Crystal & Symmetry & Case & Method & Remark & Result \\
\hline
Ge3C2S2 & No. 143 & arsenic on the sulfur site (3-fold site), 1 out of 8 & DFT (LDA) & - & density of states within about 0.4 eV of the Fermi level 0.089 states/eV per atom \\
PtPBr & No. 156 & neutral bromine on the platinum site, 27-atom simulation cell & rev-vdW-DF2 & doubtful: the average over energy may be far from the value at the Fermi level itself, and can even change the other way & density of states within about 0.4 eV of the Fermi level 0.182 states/eV per atom \\
HfMoN2 (hafnium molybdenum nitride) & No. 174 & - & DFT-PBEsol & - & density of states within about 0.4 eV of the Fermi level 0.193 states/eV per atom \\
MoSi4C5 & R3m & N substituting for C (site 1 of 5), 20% N & DFT-PBE & doubtful: the average over energy may be far from the value at the Fermi level itself, and can even change the other way & density of states within about 0.4 eV of the Fermi level 0.190 states/eV per atom \\
marcasite iron ditelluride & No. 58 & - & MS2 & - & density of states within about 0.4 eV of the Fermi level 0.055 states/eV per atom \\
TiMo2Si6 & C222 & neutral Mo vacancy, 36-atom cell & optB88-vdW & - & density of states within about 0.4 eV of the Fermi level 0.369 states/eV per atom \\
Nb2MoSi6 & C222 & neutral Nb vacancy, 36-atom cell & DFT-PBEsol & - & density of states within about 0.4 eV of the Fermi level 0.307 states/eV per atom \\
TiV2MoO8 (titanium vanadium molybdenum oxide) & No. 2 & - & BLYP & - & density of states within about 0.4 eV of the Fermi level 0.529 states/eV per atom; spin polarisation near the Fermi level 50.65 %; largest spin moment on one atom 1.242 μB \\
ZrWN2 (zirconium tungsten nitride) & No. 187 & neutral vacancy on the nitrogen sublattice (next to 3 W and 2 Zr), 32-atom simulation cell & DFT-PBEsol & - & density of states within about 0.4 eV of the Fermi level 0.411 states/eV per atom \\
Mo2Te3Se & - & isolated sheet & rSCAN & - & density of states within about 0.4 eV of the Fermi level 0.240 states/eV per atom \\
TaZrTe4 (tantalum zirconium telluride) & No. 10 & - & r2SCAN+rVV10 & - & density of states within about 0.4 eV of the Fermi level 0.461 states/eV per atom \\
W2B (tungsten hemiboride) & No. 140 & neutral nitrogen at an interstitial site, 24-atom simulation cell & DFT-PBE & - & density of states within about 0.4 eV of the Fermi level 0.515 states/eV per atom \\
WHfTiVO8 & P2 & - & TPSS & - & density of states within about 0.4 eV of the Fermi level 0.482 states/eV per atom; spin polarisation near the Fermi level 66.18 %; largest spin moment on one atom 1.890 μB \\
HfZn2Ge (hafnium zinc germanide) & No. 123 & neutral vacancy on the germanium sublattice, 32-atom simulation cell & DFT-r2SCAN & - & density of states within about 0.4 eV of the Fermi level 0.300 states/eV per atom \\
SrLaCuO4 & I4mm & N substituting for O (next to 1 Cu and 1 La), 5% N & DFT-PBE & - & density of states within about 0.4 eV of the Fermi level 0.301 states/eV per atom \\
MgSi & P-1 & - & BLYP & - & density of states within about 0.4 eV of the Fermi level 0.286 states/eV per atom \\